Simulation summary

fluorite-type CaF₂, neutral vacancy on the fluorine sublattice (V_{F}), q=0, unpaired electrons: 1 | DFT-r2SCAN (remark: not checked against measurements) | E_f (μ = 1/2 E(F₂), free molecule) 7.03 eV
rhombohedral LiTaO₃, neutral vacancy on the oxygen sublattice (V_{O}), q=0 | DFT-r2SCAN (remark: this method missed its lab check) | E_f (μ = 1/2 E(O₂), free molecule) 6.94 eV
rock-salt KCl, neutral vacancy on the chlorine sublattice (V_{Cl}), q=0, unpaired electrons: 1 | CCSD(T) embedded in RPA+ (remark: this method missed its lab check) | E_f (μ = 1/2 E(Cl₂), free molecule) 5.08 eV
rock-salt NaBr, neutral vacancy on the bromine sublattice (V_{Br}), q=0, unpaired electrons: 1 | RPA+ on r2SCAN's orbitals (remark: this method missed its lab check) | E_f (μ = 1/2 E(Br₂), free molecule) 4.66 eV
rock-salt CaO, Schottky defect | DFT-r2SCAN (remark: not checked against measurements) | formation energy at infinite separation (fully ionized defects) 5.89 eV
rock-salt LiI, Schottky defect | RPA+ on HSE06's orbitals | formation energy at infinite separation (fully ionized defects) 1.10 eV
rock-salt CsF, Schottky defect | RPA+ on HSE06's orbitals | formation energy at infinite separation (fully ionized defects) 1.87 eV
CsI, neutral I vacancy, CsCl-type, charge 0, unpaired electrons: 1 | RPA+ on HSE06's orbitals (remark: this method missed its lab check) | E_f (μ = 1/2 E(I2), free molecule) 4.26 eV